Calculated properties

Hf₂Mn₃Ge in R3̄m, rhombohedral by DFT (r2SCAN) → V/N 15.8 Å3/atom